Computed values

[PBEsol] hydroxylated α-cristobalite SiO2(101) (single silanols, 4.9 OH/nm²), band of the O-H stretch of OH bonded to Si (one mode per cell) at the reacting site after the step O-HfCl3* + H → O-HfCl2* + HCl (earlier: HfCl4 binds at O-H and loses Cl as HCl), A_cell = 1.6 nm² (remark: such values missed their lab check in r2SCAN+rVV10; the product may have lower forms): vibrational frequency in the harmonic approximation = 3711 cm⁻¹